Computed values

[r2SCAN meta-GGA] MgZnGaS3Cl [Pc], (201) surface (remark: perhaps lowered by a distortion): surface energy = 0.39 J/m2
[r2SCAN meta-GGA] Cs4Rb8Cu12V7SbO32 [R3m], (0001) surface: surface energy = 0.35 J/m2
[r2SCAN meta-GGA] (10-14) La7Al8ThO24 surface [R32, rhombohedral]: surface energy = 1.61 J/m2
[r2SCAN meta-GGA] (010) Re2GaAlSi2 surface [Pmma, orthorhombic] (remark: may be polar): surface energy = 2.28 J/m2
[r2SCAN meta-GGA] (111) Ba5Pt2Ga2O5 surface [P4/nmm, tetragonal]: surface energy = 0.53 J/m2
[r2SCAN meta-GGA] Ta3CoGe2C [Fd-3m], (110) surface: surface energy = 1.93 J/m2
[r2SCAN meta-GGA] (100) Ti7O6N2 surface [Fm-3m, cubic]: surface energy = 1.17 J/m2
[r2SCAN meta-GGA] (130) TiGeSi surface [Cmcm, orthorhombic]: surface energy = 1.33 J/m2
[r2SCAN meta-GGA] (110) ordered Hf0.25Ti0.75Si surface [Pm, monoclinic]: surface energy = 1.87 J/m2
[r2SCAN meta-GGA] PrPdSb [P63/mmc], (0001) surface: surface energy = 1.18 J/m2
[r2SCAN meta-GGA] (100) LiAgBeSiS4 surface [I-4, tetragonal]: surface energy = 0.55 J/m2
[r2SCAN meta-GGA] (023) CaZr2O4 surface [Cmcm, orthorhombic]: surface energy = 0.88 J/m2
[r2SCAN+rVV10] (01-15) ordered GaTe0.5Se0.5 surface [R3m, rhombohedral] (remark: may be polar): surface energy = 0.56 J/m2
[r2SCAN meta-GGA] (211) Na4Cu6Cd2As4S13 surface [I-42m, tetragonal] (remark: may be polar): surface energy = 0.40 J/m2
[r2SCAN meta-GGA] (100) FeNi6Si surface [Fm-3m, cubic]: surface energy = 2.52 J/m2
[DFT (PBEsol)] Ce2MnN3 [Immm], (110) surface: surface energy = 1.55 J/m2
[r2SCAN meta-GGA] (210) Cs2KYH6 surface [Fm-3m, cubic]: surface energy = 0.31 J/m2
[r2SCAN meta-GGA] (110) RePt4 surface [I4/m, tetragonal]: surface energy = 2.43 J/m2
[r2SCAN meta-GGA] (0001) Ba2PdPt surface [P-3m1, trigonal]: surface energy = 0.68 J/m2
[r2SCAN meta-GGA] (100) Cu2GeTe2S surface [Imm2, orthorhombic]: surface energy = 0.34 J/m2
[r2SCAN meta-GGA] CuBe3AlO5 [R3m], (01-12) surface (remark: may be polar): surface energy = 1.63 J/m2
[r2SCAN+rVV10] (010) Cs5RbPtTe2 surface [Pm, monoclinic] (remark: may be polar): surface energy = 0.31 J/m2
[r2SCAN+U] NiTa2O6 [P42/mnm], (110) surface: surface energy = 1.09 J/m2
[r2SCAN meta-GGA] Mg7Pt23Au4 [Cmmm], (010) surface: surface energy = 0.92 J/m2